Simulation summary

MS0 gives a neutral ruthenium-on-zirconium antisite defect (site 3 of 3) in Zr5Ru6Al (Immm) (vs. pure elements, 24 atoms/cell) (remark: doubtful: it includes the strain energy of another functional's geometry) a ΔEf of 3.00 eV.
r2SCAN+D3(BJ)-ATM gives a neutral vacant zinc site (site 2 of 4) in Mg3Zn8Sn (P3m1) (vs. pure elements, 36 atoms/cell) a ΔEf of 0.29 eV.
r2SCAN+D3(BJ)-ATM gives a neutral vacant oxygen site in AsOF (Pna2_1) (vs. pure elements, 24 atoms/cell) (remark: doubtful: it includes the strain energy of another functional's geometry) a ΔEf of 3.24 eV.
DFT-PBEsol predicts that a neutral vacant aluminum site (next to 8 Ru) in Ru4Al3B2 (P4/mmm) (vs. pure elements, 36 atoms/cell) (remark: doubtful) has a ΔEf of 3.62 eV.
DFT-PBEsol predicts that a neutral indium-on-nickel antisite defect (next to 4 In and 8 Ni) in ordered Ni3In0.5Ga0.5 (P4/mmm) (vs. pure elements, 32 atoms/cell) has a ΔEf of 0.71 eV.
optB88-vdW predicts that a neutral magnesium-on-germanium antisite defect in MgRu2Ge2 (P4/mbm) (vs. pure elements, 30 atoms/cell) (remark: doubtful: it includes the strain energy of another functional's geometry) has a ΔEf of -0.30 eV.
r2SCAN+D3(BJ) predicts that a neutral vacant arsenic site (next to 1 Ga and 3 In) in In5Ga2P4As3 (Cm) (vs. pure elements, 42 atoms/cell) (remark: doubtful) has a ΔEf of 2.78 eV.
DFT-HSE06 predicts that a neutral N vacancy in Mn6N (C2/m) (28-atom cell, Mn-rich) (remark: doubtful: it includes the strain energy of another functional's geometry) has a ΔEf of 13.28 eV.
SevenNet-l3i5 (machine-learned potential) gives the neutral germanium self-interstitial in CoNbGe2 (P4/nmm) (vs. pure elements, 32 atoms/cell) a ΔEf of 4.62 eV.
DFT-r2SCAN predicts that the neutral tin self-interstitial in Ag4GaSn (C2/m) (vs. pure elements, 24 atoms/cell) has a ΔEf of 1.38 eV.
PET-OMat-S (machine-learned potential) predicts that a neutral vacant silicon site (site 2 of 2) in TiMoSi2C4 (P3m1) (vs. pure elements, 32 atoms/cell) has a ΔEf of 3.99 eV.
PET-OMat-S (machine-learned potential) predicts that a neutral vacant yttrium site in YRuIn3 (Pm-3m) (vs. pure elements, 30 atoms/cell) has a ΔEf of 1.57 eV.
mBEEF gives a neutral Ge-on-Rh antisite in SrRhIrGe2 (I-4m2) (25-atom cell, from the pure elements) (remark: doubtful: it includes the strain energy of another functional's geometry) a ΔEf of 2.79 eV.
DFT-PBEsol gives a neutral vacant arsenic site (site 6 of 7) in InGa6As7 (R3m) (vs. pure elements, 42 atoms/cell) (remark: doubtful: it relaxed to a cell whose proportions differ from the given one's by over 8%) a ΔEf of 2.93 eV.
r2SCAN+D3(BJ) predicts that a neutral Rb-on-K antisite in Rb2KNbO4 (I-42m) (32-atom cell, from the pure elements) has a ΔEf of 0.05 eV.
SOGGA gives a neutral Ba-on-Sr antisite in BaSrZn2 (R3m) (28-atom cell, from the pure elements) (remark: doubtful: it includes the strain energy of another functional's geometry) a ΔEf of -0.07 eV.